Simulation summary

When LaSiO₃ in P2₁/c, #14 is calculated with DFT-r2SCAN, the mass density is 4.03 g/cm3, the decomposition energy ΔE_d (compound minus competing phases) is 202 meV/atom and the cohesive energy is 6.58 eV/atom.
We ran r2SCAN, Reuss's bound at 300 K on NbCuSi in P4/nmm, #129 and found that its r2SCAN Reuss-averaged bulk modulus at 300 K is 187.5 GPa.
We ran HSEsol on beta-B2O3 in Cmc21 and found that its calculated E_g is 10.63 eV. Measurements on B2O3 (phase not stated) find a band gap of 9.0 eV.
We ran r2SCAN+U on a neutral oxygen vacancy defect in BeMnHfO₄ in Pnma, #62 and found that its vacancy-induced change in total magnetic moment is 0.00 μ_B.
When Fr3C8 in R-3m is calculated with r2SCAN+rVV10, the mass density is 3.82 g/cm3, the decomposition energy ΔE_d (compound minus competing phases) is 14 meV/atom and the N(E_F) is 0.42 per eV per atom.
When Ta₃WNi₂N in P4mm, #99 is calculated with DFT-r2SCAN, the formation energy from the elements is -0.38 eV/atom.
We ran DFT-r2SCAN on Ni₄CuGa₃ in Cmmm, #65 and found that its formation energy from the elements is -0.33 eV/atom.
When Mg₂TiSn₂Se₈ in P2₁2₁2₁, #19 is calculated with DFT-r2SCAN, the formation energy from the elements is -0.90 eV/atom.
When C14 MoBe₂ in P6₃/mmc, #194 is calculated with DFT-r2SCAN, the transport spin polarization (negative if minority spins dominate) is 0.00 %, the minimum plasma energy ħω_p over all directions is 3.37 eV, the largest principal value of the plasma frequency tensor is 4.51 eV, the resistivity scaling figure of merit ρ_0 × λ is 15.5 10⁻¹⁶ Ω m², the ρλ figure of merit along the optimum axis is 11.4 10⁻¹⁶ Ω m² and the (ρλ)_max (worst axis) is 18.8 10⁻¹⁶ Ω m².
We ran DFT-r2SCAN on a Pd₂IrSbTe₂(001) slab in Pnma, #62 and found that its surface energy per unit area is 0.46 J m-2.
We ran r2SCAN+rVV10 on KAlTe2 in Fdd2 and found that its bulk modulus B is 21 GPa.
We ran r2SCAN+rVV10 on the (102) face of PtS (platinum(II) sulfide) in P4₂/mmc, #131 (remark: may be polar) and found that its surface energy per unit area is 1.40 J m-2.